rutile molybdenum dioxide, ε_[001] = +3.6%, uniaxial
functional: DFT (PBEsol)
largest atomic spin magnetic moment: 1.726 μB